Relaxed structures from a DFT study of Cu on Ga's site at the threading mixed (a+c) dislocation in GaN (P63mc)

They can include metastable forms and reference structures, such as a clean host or a free molecule. Learned potentials proposed many of the starting structures, and made any amorphous part.

The defect in the dipole's cell (CuGa335N336, charge +2), relaxed in r2SCAN:
672
Lattice="19.2073 -19.3712 2.4399 18.9034 19.3712 -3.2153 0 0 10.3674" pbc="T T T"
N 16.954 11.995 -1.858
N 21.713 9.214 -1.768
N 20.171 11.984 -1.752
N 23.339 11.994 -1.79
N 15.479 14.845 -1.8
N 18.73 14.767 -1.655
N 21.923 14.761 -1.635
Ga 28.06 7.436 -1.499
Ga 13.678 10.164 -1.541
Ga 15.299 7.293 -1.371
Ga 26.456 10.157 -1.367
N 20.63 17.535 -1.433
N 17.453 17.57 -1.444
Ga 16.896 10.119 -1.266
Ga 15.341 12.947 -1.307
Ga 24.919 7.426 -1.188
Ga 23.301 10.158 -1.174
Ga 24.938 12.912 -1.183
Ga 26.634 4.725 -1.104
Ga 18.552 7.352 -1.131
Ga 21.762 7.389 -1.075
Ga 20.117 10.133 -1.142
Ga 18.576 12.898 -1.123
Ga 21.775 12.906 -1.086
Ga 17.16 15.699 -0.996
Ga 20.343 4.615 -0.901
Ga 23.521 4.649 -0.924
Ga 20.361 15.672 -0.937
Ga 28.605 2.088 -0.764
Ga 25.464 1.914 -0.674
Ga 19.085 18.452 -0.717
Ga 35.335 0.979 -0.645
Ga 32.19 1.297 -0.621
Ga 19.147 1.825 -0.614
Ga 22.306 1.867 -0.619
Ga 30.333 -0.507 -0.496
N 32.579 4.834 -0.493
Ga 21.062 -0.925 -0.288
Ga 24.22 -0.887 -0.31
Ga 27.36 -0.805 -0.327
N 7.077 4.641 -0.281
Ga 34.137 3.798 -0.167
Ga 12.857 0.541 -0.126
N 10.353 4.574 -0.107
N 8.861 7.397 -0.059
Ga 26.211 -3.633 0.034
Ga 9.878 0.843 0.031
Ga 3.564 0.92 0.046
Ga 6.727 0.913 0.038
N 31.305 -4.388 0.147
N 10.523 10.211 0.108
N 12.118 7.324 0.229
Ga 16.801 -3.796 0.31
Ga 29.489 -3.55 0.252
Ga 5.438 3.697 0.259
Ga 8.648 3.667 0.333
Ga 28.022 -6.379 0.368
N 13.715 4.406 0.418
N 29.635 4.749 0.359
N 27.998 7.453 0.441
N 13.721 10.181 0.432
Ga 7.206 6.471 0.454
Ga 11.923 3.579 0.561
Ga 10.425 6.416 0.646
N 15.329 7.282 0.602
N 26.414 10.177 0.577
Ga 31.274 -6.296 0.743
N 12.207 -4.763 0.723
Cu 31.319 4.112 0.705
N 16.918 10.122 0.699
N 15.374 12.968 0.661
Ga 15.4 -6.586 0.82
N 26.623 4.691 0.837
N 18.569 7.329 0.832
N 24.903 7.415 0.758
N 20.117 10.134 0.815
N 23.282 10.165 0.777
N 18.574 12.916 0.837
N 24.898 12.943 0.766
N 10.645 -7.435 0.881
N 17.133 4.504 0.94
Ga 29.631 6.598 0.895
N 21.766 7.373 0.879
Ga 12.081 9.207 0.876
N 21.752 12.927 0.867
N 33.478 -1.65 1.005
N 23.539 4.621 1.028
Ga 13.673 6.293 1.028
N 17.134 15.725 0.965
N 20.325 15.703 1.019
N 20.372 4.581 1.059
Ga 28.025 9.267 1.062
Ga 13.698 12.053 1.085
N 7.554 -7.392 1.238
Ga 13.856 -4.047 1.17
N 28.649 2 1.181
Ga 15.278 9.175 1.199
N 19.041 18.493 1.236
Ga 12.278 -6.584 1.326
N 9.228 -4.665 1.268
Ga 33.137 -3.528 1.261
N 35.358 1.027 1.313
N 32.233 1.337 1.323
N 19.174 1.78 1.345
N 22.341 1.833 1.338
N 25.507 1.875 1.284
Ga 26.511 6.535 1.335
Ga 24.881 9.25 1.349
N 30.292 -0.545 1.418
N 16.014 1.634 1.36
Ga 28.206 3.822 1.446
Ga 16.955 6.401 1.415
Ga 18.512 9.199 1.412
Ga 16.936 11.98 1.358
Ga 23.339 11.991 1.444
Ga 15.458 14.796 1.411
Ga 10.696 -9.241 1.497
N 6.161 -4.61 1.496
Ga 23.376 6.481 1.531
Ga 21.719 9.225 1.462
Ga 20.159 11.976 1.474
N 11.202 -1.988 1.569
N 24.249 -0.924 1.645
N 27.376 -0.856 1.624
Ga 15.616 3.508 1.602
Ga 20.194 6.452 1.559
Ga 18.706 14.743 1.566
Ga 21.902 14.745 1.594
N 8.058 -1.851 1.685
N 14.763 -1.371 1.705
N 17.907 -1.057 1.725
N 21.087 -0.965 1.669
Ga 35.145 -0.855 1.738
Ga 25.149 3.735 1.701
Ga 9.162 -6.507 1.779
Ga 10.83 -3.827 1.848
N 4.896 -1.833 1.758
N 12.834 0.567 1.803
Ga 18.819 3.653 1.755
Ga 22.006 3.699 1.781
N 34.099 3.87 1.778
Ga 17.431 17.534 1.78
Ga 20.601 17.512 1.794
N 23.035 -3.711 1.95
Ga 32.102 -0.569 1.877
N 19.875 -3.749 2.019
N 26.242 -3.672 1.996
N 3.593 0.942 2.001
N 6.756 0.939 1.993
N 9.896 0.88 1.984
Ga 27.163 1.032 2.004
Ga 30.403 1.652 2.038
N 23.066 -14.724 2.116
Ga 7.761 -3.71 2.134
Ga 17.677 0.83 2.111
Ga 20.812 0.911 2.088
Ga 23.974 0.952 2.059
Ga 33.863 2.009 2.1
N 19.893 -14.721 2.176
N 24.826 -11.967 2.249
N 21.623 -6.487 2.186
N 24.818 -6.458 2.175
N 16.771 -3.881 2.248
N 29.507 -3.548 2.208
N 5.465 3.72 2.217
N 21.626 -11.98 2.259
N 20.091 -9.246 2.348
N 23.268 -9.224 2.257
N 26.488 -9.194 2.323
N 28.059 -6.392 2.334
Ga 4.628 -3.693 2.253
Ga 14.658 0.578 2.253
N 8.683 3.698 2.296
N 16.774 -14.656 2.354
N 18.469 -11.967 2.41
N 18.473 -6.536 2.363
Ga 19.561 -1.884 2.442
Ga 22.719 -1.841 2.391
Ga 25.878 -1.792 2.389
Ga 29.05 -1.645 2.355
Ga 12.881 -1.401 2.406
Ga 9.699 -1.004 2.386
Ga 6.514 -0.93 2.45
N 30.908 3.758 2.447
N 7.231 6.489 2.414
Ga 19.605 -18.45 2.514
Ga 16.4 -2.033 2.531
Ga 3.345 -0.923 2.485
N 11.957 3.592 2.523
N 16.935 -9.251 2.601
N 10.463 6.43 2.613
Ga 21.469 -15.683 2.713
N 15.329 -11.921 2.717
N 31.341 -6.29 2.72
Ga 21.493 -4.625 2.69
Ga 24.666 -4.586 2.673
Ga 11.56 1.695 2.713
Ga 2.043 1.848 2.724
Ga 8.379 1.819 2.725
Ga 5.208 1.852 2.707
Ga 18.327 -15.674 2.817
Ga 23.218 -12.907 2.845
Ga 23.236 -7.373 2.843
N 15.338 -6.557 2.76
Ga 27.92 -4.495 2.806
Ga 32.601 4.686 2.785
N 29.533 6.55 2.831
N 12.116 9.199 2.849
Ga 20.056 -12.918 2.925
Ga 21.694 -10.155 2.929
Ga 24.872 -10.125 2.91
Ga 20.089 -7.412 2.943
Ga 26.441 -7.326 2.906
Ga 18.392 -4.685 2.853
Ga 7.093 4.616 2.94
Ga 28.082 -10.112 3.041
N 13.783 -9.233 2.994
N 13.723 -3.788 2.991
N 13.735 6.297 3.007
N 27.968 9.245 3.004
Ga 16.928 -12.881 3.143
Ga 18.549 -10.163 3.101
Ga 10.353 4.534 3.104
N 13.714 12.07 3.059
N 12.196 -11.883 3.186
Ga 16.97 -7.44 3.222
Ga 29.677 -7.273 3.152
N 33.116 -3.533 3.216
Ga 8.846 7.381 3.157
N 15.306 9.173 3.171
N 12.212 -6.523 3.267
Ga 15.324 -4.724 3.318
N 26.449 6.488 3.28
N 24.852 9.233 3.295
Ga 10.487 10.194 3.32
N 16.954 11.995 3.325
Ga 15.412 -10.14 3.424
N 10.635 -9.203 3.437
Ga 31.373 -4.433 3.379
N 28.066 3.734 3.381
N 16.979 6.379 3.381
Ga 12.078 7.301 3.439
N 18.524 9.195 3.374
N 21.711 9.214 3.415
N 20.171 11.984 3.431
N 23.338 11.995 3.394
N 15.479 14.843 3.382
Ga 13.822 -12.809 3.545
N 15.542 3.519 3.539
Ga 29.636 4.779 3.541
N 20.181 6.426 3.516
N 23.339 6.447 3.482
N 18.729 14.767 3.529
N 21.923 14.762 3.549
N 25.065 3.678 3.649
Ga 13.677 10.165 3.643
Ga 13.842 -7.445 3.658
N 9.105 -6.46 3.723
N 35.104 -0.817 3.69
N 18.77 3.621 3.713
N 21.948 3.654 3.735
Ga 13.765 4.425 3.655
Ga 28.037 7.46 3.696
N 17.453 17.57 3.739
N 10.741 -3.739 3.79
N 32.078 -0.566 3.813
Ga 15.298 7.293 3.813
Ga 26.449 10.165 3.817
N 20.63 17.535 3.75
Ga 12.267 -10.102 3.857
Ga 16.895 10.119 3.917
Ga 15.341 12.947 3.877
Ga 12.356 -4.732 3.966
N 20.756 0.86 4.041
N 23.912 0.895 4.015
N 27.096 0.971 3.966
N 30.306 1.397 3.972
N 33.846 2.088 4.046
Ga 24.91 7.428 3.995
Ga 20.116 10.133 4.042
Ga 23.298 10.16 4.01
Ga 24.936 12.915 4.001
Ga 10.707 -7.417 4.125
N 7.702 -3.659 4.081
N 17.624 0.789 4.061
Ga 26.601 4.721 4.092
Ga 18.549 7.352 4.053
Ga 21.758 7.39 4.108
Ga 18.575 12.898 4.061
Ga 21.774 12.907 4.098
N 4.581 -3.654 4.205
Ga 33.464 -1.729 4.218
N 14.62 0.549 4.186
Ga 17.09 4.558 4.153
Ga 17.16 15.699 4.188
Ga 20.361 15.672 4.247
N 22.669 -1.892 4.346
N 25.836 -1.846 4.346
N 28.982 -1.748 4.318
N 12.829 -1.329 4.342
N 9.649 -0.953 4.347
Ga 20.337 4.615 4.283
Ga 23.505 4.65 4.261
N 19.508 -1.938 4.397
N 3.296 -0.883 4.44
N 6.463 -0.885 4.406
Ga 28.587 2.098 4.419
N 19.629 -18.42 4.47
Ga 7.576 -7.39 4.477
Ga 9.25 -4.692 4.51
N 16.394 -2.113 4.482
Ga 35.345 0.973 4.542
Ga 25.459 1.913 4.506
Ga 19.085 18.452 4.466
N 21.444 -4.663 4.642
N 24.643 -4.618 4.633
Ga 32.23 1.251 4.57
Ga 15.992 1.715 4.582
Ga 19.146 1.825 4.57
Ga 22.304 1.867 4.564
N 21.485 -15.659 4.667
Ga 6.149 -4.626 4.731
Ga 30.325 -0.492 4.685
N 11.502 1.782 4.674
N 1.996 1.888 4.678
N 5.167 1.891 4.662
N 8.345 1.865 4.682
N 32.528 4.753 4.727
N 18.324 -15.64 4.767
N 23.229 -12.89 4.8
N 23.219 -7.386 4.797
N 18.314 -4.74 4.797
N 27.919 -4.539 4.778
Ga 11.151 -2.068 4.798
N 20.048 -12.901 4.874
N 21.68 -10.151 4.88
N 24.88 -10.12 4.868
N 20.043 -7.43 4.89
N 26.449 -7.339 4.869
Ga 8.021 -1.883 4.911
Ga 14.745 -1.279 4.943
Ga 17.891 -0.994 4.947
Ga 21.061 -0.926 4.896
Ga 24.218 -0.888 4.874
Ga 27.356 -0.806 4.857
N 7.078 4.642 4.902
N 18.512 -10.161 5.045
N 28.109 -10.112 5.007
Ga 4.863 -1.855 4.986
Ga 34.16 3.787 5.007
N 16.896 -12.86 5.086
N 29.714 -7.286 5.125
Ga 12.857 0.542 5.057
N 10.352 4.574 5.076
N 8.861 7.398 5.125
Ga 18.096 -17.504 5.228
N 16.897 -7.469 5.165
Ga 23.009 -3.68 5.177
Ga 26.207 -3.634 5.218
Ga 9.878 0.843 5.215
Ga 3.565 0.919 5.23
Ga 6.727 0.913 5.222
Ga 23.098 -14.75 5.345
N 15.203 -4.804 5.257
N 31.297 -4.385 5.327
Ga 19.864 -3.712 5.252
N 10.523 10.212 5.292
Ga 19.941 -14.755 5.409
N 15.349 -10.16 5.367
Ga 21.622 -6.464 5.418
Ga 24.798 -6.434 5.401
Ga 29.482 -3.544 5.43
Ga 5.438 3.697 5.443
N 12.118 7.325 5.413
N 13.738 -12.842 5.499
Ga 21.654 -11.992 5.492
Ga 24.834 -11.977 5.475
Ga 23.272 -9.217 5.487
Ga 26.472 -9.192 5.545
Ga 16.8 -3.797 5.494
Ga 8.648 3.667 5.516
N 29.547 4.804 5.468
Ga 16.832 -14.705 5.589
Ga 18.516 -11.989 5.648
Ga 20.116 -9.242 5.584
N 13.763 -7.472 5.599
Ga 18.496 -6.513 5.604
Ga 28.021 -6.378 5.551
N 13.714 4.407 5.602
Ga 7.206 6.471 5.637
N 27.988 7.469 5.638
N 13.721 10.181 5.616
Ga 11.922 3.579 5.745
N 12.197 -10.128 5.797
Ga 16.98 -9.271 5.842
Ga 10.425 6.417 5.829
N 15.329 7.283 5.786
N 26.409 10.183 5.762
N 15.375 12.969 5.845
Ga 31.272 -6.293 5.924
N 12.207 -4.761 5.907
Ga 31.186 4.062 5.863
N 24.894 7.419 5.941
N 16.917 10.122 5.883
N 24.896 12.946 5.95
Ga 15.388 -11.978 5.958
Ga 15.399 -6.586 6.004
N 26.601 4.691 6.035
N 18.567 7.33 6.016
N 20.116 10.134 5.999
N 23.28 10.167 5.96
N 18.573 12.916 6.021
N 10.643 -7.43 6.065
N 17.132 4.503 6.123
Ga 29.614 6.607 6.089
N 21.763 7.374 6.063
Ga 12.081 9.207 6.06
N 21.751 12.928 6.051
N 17.136 15.727 6.148
Ga 13.843 -9.268 6.239
N 33.479 -1.655 6.182
N 20.367 4.581 6.243
N 23.528 4.622 6.213
Ga 13.673 6.293 6.212
N 20.325 15.704 6.203
Ga 28.02 9.277 6.251
Ga 13.7 12.052 6.269
Ga 12.264 -11.92 6.43
N 7.551 -7.386 6.42
Ga 13.856 -4.045 6.355
Ga 33.14 -3.531 6.446
N 28.646 2.031 6.371
Ga 15.278 9.175 6.383
N 19.042 18.493 6.42
Ga 12.278 -6.582 6.51
N 9.227 -4.663 6.452
N 35.357 1.027 6.499
N 32.243 1.328 6.499
N 16.013 1.634 6.544
N 19.173 1.779 6.529
N 22.339 1.833 6.522
N 25.501 1.876 6.465
Ga 26.501 6.541 6.517
Ga 24.878 9.252 6.533
Ga 16.937 11.98 6.542
N 30.294 -0.522 6.609
Ga 28.208 3.863 6.637
Ga 16.955 6.401 6.599
Ga 18.512 9.2 6.596
Ga 21.717 9.226 6.646
Ga 23.338 11.993 6.628
Ga 15.461 14.797 6.596
Ga 10.69 -9.235 6.68
N 6.16 -4.607 6.679
Ga 20.192 6.452 6.743
Ga 23.372 6.482 6.716
Ga 20.158 11.976 6.657
N 11.201 -1.987 6.753
N 24.249 -0.924 6.829
N 27.377 -0.846 6.81
Ga 15.615 3.507 6.786
Ga 18.707 14.744 6.751
Ga 21.902 14.746 6.778
N 8.057 -1.85 6.868
N 4.896 -1.833 6.942
N 14.762 -1.372 6.889
N 17.907 -1.058 6.909
N 21.087 -0.966 6.853
Ga 35.146 -0.854 6.922
Ga 18.817 3.653 6.94
Ga 25.137 3.736 6.885
N 34.144 3.867 6.937
Ga 9.161 -6.505 6.963
Ga 10.83 -3.826 7.032
N 12.834 0.568 6.987
Ga 22.001 3.699 6.966
Ga 17.432 17.536 6.964
Ga 20.601 17.513 6.977
N 23.034 -3.711 7.133
Ga 32.116 -0.582 7.067
N 18.046 -17.457 7.181
N 19.874 -3.751 7.203
N 26.241 -3.669 7.18
N 3.593 0.942 7.185
N 6.757 0.939 7.176
N 9.896 0.88 7.168
Ga 23.972 0.951 7.243
Ga 27.156 1.044 7.186
Ga 30.377 1.513 7.214
N 23.066 -14.724 7.299
Ga 7.761 -3.709 7.318
Ga 17.677 0.829 7.295
Ga 20.811 0.91 7.271
Ga 33.856 2.018 7.29
N 19.894 -14.72 7.358
N 21.626 -11.98 7.443
N 24.826 -11.967 7.433
N 23.268 -9.224 7.441
N 21.623 -6.487 7.37
N 24.818 -6.457 7.359
N 16.77 -3.883 7.432
Ga 4.627 -3.692 7.437
N 29.502 -3.537 7.387
Ga 14.658 0.577 7.436
N 5.467 3.72 7.401
N 16.775 -14.654 7.53
N 20.09 -9.247 7.531
N 26.488 -9.194 7.507
N 18.472 -6.539 7.547
N 28.06 -6.39 7.517
Ga 29.049 -1.64 7.535
N 8.684 3.698 7.479
N 18.468 -11.968 7.593
Ga 19.561 -1.885 7.626
Ga 22.719 -1.841 7.575
Ga 25.879 -1.789 7.573
Ga 12.88 -1.399 7.589
Ga 9.698 -1.004 7.569
Ga 6.514 -0.93 7.634
N 7.232 6.489 7.597
Ga 19.608 -18.451 7.699
Ga 16.399 -2.034 7.715
Ga 3.344 -0.923 7.669
N 11.958 3.592 7.707
N 31.095 3.722 7.676
N 16.931 -9.258 7.784
N 10.463 6.43 7.796
Ga 21.47 -15.682 7.896
N 15.324 -11.941 7.899
N 15.338 -6.56 7.943
N 31.342 -6.289 7.903
Ga 21.493 -4.625 7.873
Ga 24.667 -4.585 7.856
Ga 11.56 1.695 7.897
Ga 2.043 1.848 7.908
Ga 8.379 1.819 7.908
Ga 5.208 1.852 7.891
Ga 18.33 -15.673 7.998
Ga 23.219 -12.906 8.029
Ga 23.237 -7.373 8.026
Ga 18.392 -4.687 8.036
Ga 27.922 -4.492 7.989
Ga 32.704 4.698 7.986
N 29.567 6.499 8.034
N 12.116 9.198 8.033
Ga 20.057 -12.918 8.108
Ga 21.694 -10.154 8.113
Ga 24.873 -10.124 8.094
Ga 20.088 -7.413 8.126
Ga 26.441 -7.325 8.089
Ga 7.094 4.616 8.124
Ga 28.083 -10.111 8.225
N 13.782 -9.239 8.178
N 13.724 -3.79 8.176
N 13.736 6.297 8.191
N 27.978 9.232 8.192
N 13.716 12.069 8.242
Ga 16.933 -12.885 8.331
Ga 18.549 -10.165 8.284
Ga 29.678 -7.272 8.335
Ga 10.354 4.534 8.288
Ga 8.847 7.381 8.341
N 12.189 -11.892 8.368
Ga 16.969 -7.445 8.405
N 33.122 -3.53 8.4
N 15.307 9.172 8.355
N 12.213 -6.524 8.451
Ga 15.324 -4.727 8.502
N 26.457 6.489 8.459
N 24.855 9.231 8.479
Ga 10.487 10.194 8.503
Ga 15.409 -10.149 8.608
N 10.635 -9.204 8.621
Ga 31.391 -4.439 8.574
N 28.155 3.774 8.598
N 16.98 6.379 8.565
Ga 12.078 7.3 8.623
N 18.526 9.195 8.557
Ga 13.818 -12.807 8.724
N 15.544 3.519 8.723
Ga 29.809 4.705 8.746
N 20.184 6.426 8.7
N 23.346 6.447 8.667
Ga 13.841 -7.449 8.842
N 25.092 3.681 8.833
Ga 13.767 4.425 8.839
N 9.106 -6.46 8.907
N 35.108 -0.814 8.874
N 18.774 3.621 8.898
N 21.958 3.656 8.92
Ga 12.265 -10.107 9.041
N 10.742 -3.739 8.973
N 32.087 -0.559 9
Ga 12.356 -4.733 9.15
N 27.098 0.98 9.146
N 30.283 1.343 9.139
N 17.625 0.79 9.244
N 20.758 0.862 9.225
N 23.915 0.899 9.199
N 33.837 2.094 9.236
Ga 10.708 -7.417 9.308
N 7.702 -3.659 9.265
Ga 17.092 4.558 9.337
N 4.58 -3.653 9.389
Ga 33.469 -1.718 9.411
N 14.62 0.549 9.37
N 22.671 -1.89 9.529
N 25.838 -1.843 9.529
N 28.983 -1.764 9.505
N 12.829 -1.329 9.526
N 9.649 -0.953 9.531
N 19.509 -1.937 9.581
N 3.296 -0.883 9.623
N 6.463 -0.885 9.59
N 19.63 -18.421 9.654
Ga 7.574 -7.387 9.662
Ga 9.251 -4.692 9.694
N 16.394 -2.112 9.665
N 21.491 -15.66 9.85
N 21.445 -4.662 9.825
N 24.645 -4.616 9.816
Ga 15.992 1.715 9.765
N 5.167 1.891 9.846
N 18.339 -15.641 9.948
Ga 6.149 -4.624 9.915
N 11.502 1.782 9.857
N 1.995 1.888 9.861
N 8.345 1.865 9.866
N 23.231 -12.89 9.983
N 23.22 -7.385 9.981
N 18.316 -4.739 9.981
N 27.923 -4.541 9.962
Ga 11.151 -2.069 9.982
N 20.052 -12.9 10.057
N 21.682 -10.15 10.063
N 24.881 -10.12 10.051
N 20.045 -7.428 10.073
N 26.449 -7.339 10.053
Ga 8.021 -1.882 10.095
Ga 14.745 -1.279 10.127
Ga 17.891 -0.994 10.131
N 18.515 -10.159 10.229
N 28.109 -10.112 10.191
Ga 4.863 -1.854 10.17
N 16.906 -12.858 10.272
N 16.899 -7.466 10.348
N 29.715 -7.286 10.309
Ga 18.096 -17.504 10.411
N 15.204 -4.805 10.44
Ga 19.865 -3.711 10.436
Ga 23.01 -3.678 10.361
Ga 23.101 -14.75 10.529
N 15.355 -10.154 10.548
Ga 19.949 -14.754 10.593
Ga 21.623 -6.463 10.602
Ga 24.799 -6.433 10.585
N 13.76 -12.833 10.653
Ga 21.657 -11.991 10.676
Ga 24.835 -11.977 10.658
Ga 23.274 -9.216 10.67
Ga 26.472 -9.192 10.729
Ga 16.856 -14.705 10.776
Ga 18.523 -11.986 10.833
Ga 20.118 -9.24 10.768
N 13.764 -7.474 10.782
Ga 18.497 -6.511 10.788
N 12.202 -10.136 10.98
Ga 16.984 -9.267 11.026
Ga 15.396 -11.97 11.142
Ga 13.845 -9.269 11.422
Ga 12.285 -11.933 11.611
N 18.043 -17.456 12.364
